compound & symmetry & system & method & remark & result \\
\hline
CdPd$_2$Gd$_2$ & P4/mbm, #127 & - & r2SCAN & - & average binding energy of interstitial H 0.31 eV per atom; relative volume change on filling with hydrogen 5.0 %; hydrogen uptake in atoms per formula unit 2; energy above competing phases after full H insertion 92 meV atom⁻¹; mean binding energy of the H atoms taken up on filling 0.31 eV \\
PtNi$_4$Mn & Amm2, #38 & element: H & r2SCAN & - & average binding energy of interstitial H -0.06 eV per atom; relative volume change on filling with hydrogen 2.8 %; hydrogen uptake in atoms per formula unit 1; energy above competing phases after full H insertion 53 meV atom⁻¹; unsigned volume change on hydrogen uptake, per atom taken up 2.0 Å³ \\
Cu$_2$YBaGe$_2$ & P$\bar{3}$m1, #164 & element: H & r2SCAN & - & average binding energy of interstitial H 0.06 eV per atom; relative volume change on filling with hydrogen 2.1 %; hydrogen uptake in atoms per formula unit 2; energy above competing phases after full H insertion 113 meV atom⁻¹; unsigned volume change on hydrogen uptake, per atom taken up 1.4 Å³ \\
GdCuSi & P-6m2 & element: H & r2SCAN & - & average binding energy of interstitial H 0.26 eV per atom; relative volume change on filling with hydrogen 0.3 %; hydrogen uptake in atoms per formula unit 1; energy above competing phases after full H insertion 95 meV atom⁻¹; volume increment on hydrogen uptake, ΔV/N_H 0.2 Å³ \\
CdRh$_2$Er & Fm$\bar{3}$m, #225 & element: H & r2SCAN & 4f levels left out & average binding energy of interstitial H 0.34 eV per atom; relative volume change on filling with hydrogen 5.1 %; hydrogen uptake in atoms per formula unit 1; energy above competing phases after full H insertion 29 meV atom⁻¹; volume increment on hydrogen uptake, ΔV/N_H 3.5 Å³ \\